Calculations on Sn migration by the vacancy mechanism in WSi2 [I4/mmm] (on Si's site, paired with a vacancy of Si) with r²SCAN yield a Bader charge of Sn (at the transition state) of 0.22 e, a magnetic moment of Sn (at the transition state) of 0.0 μB, a relaxation volume (at the transition state) of 8.7 Å³, a shortest Sn-Si distance (at the transition state) of 2.65 Å and a shortest Sn-W distance (at the transition state) of 2.66 Å.
Calculations on tetragonal Zr2Ir [#140] (r2SCAN structure) with HSE (remark: the lattice has imaginary phonons at 295 K in one or more functionals) yield a product ρλ of resistivity and mean free path (constant mean free path, along a) of 14.8 ×10⁻¹⁶ Ω m², a product ρλ of resistivity and mean free path (constant mean free path, along c) of 15.7 ×10⁻¹⁶ Ω m² and a product ρλ of resistivity and mean free path (constant mean free path, from the conductivity's mean over directions) of 15.1 ×10⁻¹⁶ Ω m².
With r2SCAN+rVV10//rev-vdW-DF2, we obtain for *CO2 → *CO + *O over Pt(111) (remark: not checked against measurements) a reaction energy (each species adsorbed separately) of -0.17 eV.
With PBEsol ΔSCF on r2SCAN+rVV10 geometries, we obtain for a C atom (bonded to 3 H and Al, and to Rh of the surface; one of 2 alike) of intact adsorbed AlMe3 on clean Rh(111) (coverage 1.01 per nm²) (remark: not checked against measurements) a core-level C 1s binding-energy shift (relative to C bonded to 3 H and Al in gaseous AlMe3, after adding the adsorbate-free surface's work function) of -0.58 eV.